Calculated properties

* copper(II) tantalate (CuTa2O6) in #71: DFT-r2SCAN abs(m_spin) on Cu (SOC) 0.66 Bohr magnetons
* TlCuInF6 in #74: DFT-r2SCAN abs(m_spin) on Cu (SOC) 0.76 Bohr magnetons
* PbCrNbO6 in #163: r2SCAN+U abs(m_spin) on Cr (SOC) 2.34 Bohr magnetons
* Ac2Mn2O3Se2 in #139: DFT-r2SCAN abs(m_spin) on Mn (SOC) 3.98 Bohr magnetons
* YbPu(BO3)2 in #148: DFT-r2SCAN abs(m_spin) on Yb (SOC) 0.47 Bohr magnetons, abs(m_spin) on Pu (SOC) 4.01 Bohr magnetons, total spin moment (SOC included) 4.00 μB per formula unit
* Li4Fe3V3W2O16 in P1: r2SCAN+U abs(m_spin) on V (SOC) 1.46 Bohr magnetons, total spin moment (SOC included) 1.00 μB per formula unit
* GeVTe3 in R-3: r2SCAN+rVV10 abs(m_spin) on V (SOC) 2.03 Bohr magnetons
* FeU3(PO4)6 in #146: r2SCAN+U abs(m_spin) on Fe (SOC) 4.12 Bohr magnetons, abs(m_spin) on U (SOC) 0.82 Bohr magnetons, total spin moment (SOC included) 7.79 μB per formula unit
* LaCo6Sn6 in P6/mmm: DFT-r2SCAN abs(m_spin) on Co (SOC) 1.49 Bohr magnetons
* ZrCoSn in #62: DFT-r2SCAN abs(m_spin) on Co (SOC) 0.92 Bohr magnetons
* EuAu2Si2 in I4/mmm: DFT-r2SCAN abs(m_spin) on Eu (SOC) 6.72 Bohr magnetons
* OsI2F2 in #65: r2SCAN+rVV10 abs(m_spin) on Os (SOC) 0.85 Bohr magnetons